DFT results

- InGaSb2 (P3m1), -3% uniaxial strain along [11-20], other dimensions held: DFT (PBEsol) (remark: without LO-TO splitting) highest Γ-point phonon frequency 214 cm⁻¹
- TiCrN2 (P4/mmm), (110)-plane biaxial strain: -2.4%: optB86b-vdW calculated band gap 0.00 eV
- ZrTe2 (P-3m1), +2% biaxial strain in the (0001) plane: DFT-LDA (remark: without LO-TO splitting) highest Γ-point phonon frequency 216 cm⁻¹
- YIn4N5 (R-3m): PET-MAD-S 1.6 (machine-learned potential) VRH shear modulus G 99.41 GPa, Hill Young's modulus EH 251.6 GPa, elastic stiffness constant C11 334.1 GPa, elastic stiffness constant C12 113.3 GPa, elastic stiffness constant C13 92.83 GPa, elastic stiffness constant C33 341.2 GPa
- InGaSSe, nanosheet, uniaxial strain of +2.4% in the sheet plane, transverse to the shortest primitive vector: DFT (PBE) (remark: doubtful) valence band maximum below the vacuum level 6.06 eV
- Ni3Fe (R-3m), (11-20)-plane biaxial strain: +0.5%: DFT (PBEsol) magnetic moment 1.08 μ_B/atom; vs experiment: unstrained Fe0.25Ni0.75 (Pm-3m): saturation moment per atom 1.22 μB (single crystal, 300 K, atomically ordered, volume magnetization)
- Li7AgO4 (P-43m), on the lattice of NaLi7O4: PBE+D2 directionally averaged hole effective mass (harmonic mean) 1.737 m₀
- trigonal selenium (P3221), under 4 GPa: PET-MAD-S 1.6+D3(BJ) (machine-learned potential) lowest ω_opt(Γ) (< 0 if imaginary) 135.2 cm⁻¹